{"compound": "α-quartz O2Si", "space_group": "P3221", "system": "complex of a silicon monovacancy and interstitial hydrogen, charge -2, spin 1/2, about C1 symmetry, nucleus: O with 2 Si at 1.60 to 1.81 Å, part of the defect, 2.49 Å from the atom with the most spin", "method": "PBEsol on HSE06 geometries", "¹⁷O Fermi contact term [MHz]": -16.9, "electron–nuclear dipolar coupling constant T for ¹⁷O (A∥ = A_iso + 2T) [MHz]": -7.69, "e²qQ/h for ¹⁷O [MHz]": -6.04, "site spin magnetisation (Voronoi-cell integration) [electrons]": 0.046}
{"compound": "monoclinic HfO2", "space_group": "P21/c", "system": "Mn on Hf's site, charge +1, spin 2, about C1 symmetry, nucleus: O with 1 Mn at 1.86 Å and 2 Hf at 2.08 Å, 1.86 Å from the atom with the most spin", "method": "r2SCAN on HSE06 geometries", "remark": "the ground state is unsure; in a test radical the isotropic part was over 25% off the all-electron value", "¹⁷O Fermi contact term [MHz]": -0.33, "electron–nuclear dipolar coupling constant T for ¹⁷O (A∥ = A_iso + 2T) [MHz]": 3.04}